compound; space group; case; theory; remark; result
Ga4 Ge1 Sb2 Te1; I-42m; -; r2SCAN+rVV10; -; max. principal κ_L (300 K, BTE, r2SCAN) 14.00 W/m·K
Mg1 Na2 Sn1 Te4; C2; -; HSE; -; calculated electronic band gap 1.74 eV
δ′-Ti2N; I41/amd; -; r²SCAN; -; "300 K resistivity of 8-nm-wide square nanowires from r2SCAN, corrected for spin-orbit interaction where applicable 50.6 μΩ cm; Drude relaxation time at 300 K 13.4 fs; r2SCAN Ziman electron-phonon resistivity at 77 K, SOC-corrected where applicable 3.97 μΩ cm; ħω_p (r²SCAN) 3.09 eV; relative increase in electron-phonon resistivity with temperature at 300 K in r²SCAN (spin-orbit correction included, if any) 0.418 % per K; ρ_max/ρ_min over directions (r2SCAN, SOC-corrected where applicable) 1.30"
Y3CuO; Cmcm; -; r2SCAN, from the optical spectrum; -; plasma frequency of the Drude term 2.51 eV
C2 Sc2 W1; C2/m; -; phonons alone in PBEsol, at 300 K; -; electronic mean free path ℓ at T = 300 K 4.6 nm
Fe1 Ga1 Mg1 O4; Imma; -; Boltzmann equation in r2SCAN+U; -; "coherence fraction κ_C/κ_L at 300 K (r2SCAN+U, BTE) 2.45 %; average phonon linewidth-to-frequency ratio at 300 K from the Boltzmann transport equation with r2SCAN+U 1.60 %"
FeSi2 (iron disilicide); Cmce; temperature: 600, bands: hse06, doping: 19; Boltzmann transport at a constant relaxation time (r2SCAN's bands fitted to HSE06's, with spin-orbit coupling); -; "Seebeck coefficient at 600 K and an electron concentration of 10¹⁹ cm⁻³ in the constant relaxation time approximation -648 μV/K; electron conductivity effective mass at 600 K and a carrier concentration of 10¹⁹ cm⁻³ 5.74 m_e; n-type complexity factor N_v*K* at 600 K and n = 10¹⁹ cm⁻³ 1.5; doping-optimized n-type power factor at 600 K for a 10 fs scattering time 30.3 μW/(cm K²); n-type PF_max (best axis, 600 K, τ = 10 fs) 36.8 μW/(cm K²); peak σS² along the most favorable axis relative to σS² along the least favorable axis at equal n-type doping (600 K) 1.5"
Zn2SiSe4; I-42m; temperature: 600, carriers: holes, doping: 19; phonons at Γ and the response to a field (r2SCAN+rVV10); -; "ε_s (AMSET input) 8.9; ħω_po 28 meV"
Cu1 Ge2 La1; Cmcm; -; r2SCAN with the coupling to phonons; -; γ (r2SCAN, with SOC correction if any) 3.61 mJ/(mol K²)
TiNiZn3; P4/nmm; -; r²SCAN; -; volume 13.5 Å³ per atom
Ca1 O8 V3; C2/m; -; r2SCAN+U; without LO-TO splitting; ω_max(Γ) 975 cm⁻¹
Cr1 O7 P2; P21; -; r²SCAN; -; volume 12.3 Å³ per atom